Simulation summary

compound  symmetry  case  method  remark  result
BeZnSTe  No. 8  +1.6% biaxial strain in the (001) plane, other dimensions held  DFT (PBEsol)  doubtful  hole effective mass m_h* harmonically averaged over directions 0.314 m_e
TaVSe5  I4mm  -  DFT (LDA)  -  net magnetization 0.00 μ_B/atom
Ru2Ir  No. 15  -  TPSS  -  electronic DOS in a window of about ±0.2 eV centered on the Fermi energy 0.767 states/eV per atom
GaAl6PAs6  No. 44  -  LAK  -  calculated minimum vertical band gap 2.105 eV
ZB InAs  -  +2.25% shear strain between [001] and [110]  DFT (PBEsol)  -  frequency of the lowest Γ-point optical mode (negative values denote imaginary frequencies) 207.7 cm-1
Ag3AuCu2Sn2  No. 6  -  PET-MAD-S 1.6 (machine-learned potential)  -  heat of formation 0.07 eV/atom
Ni3Al5  P4/mmm  -  EAM (force field)  doubtful: it relaxed to a cell whose proportions differ from the given one's by over 8%  V/N 12.4 Å³ per atom
CaMgH4  No. 11  -2.25% biaxial strain in the (010) plane  PET-OMat-S (machine-learned potential)  -  strain energy per atom 2.757 meV atom⁻¹; ⟨σ_∥⟩ (tension positive) -1.879 GPa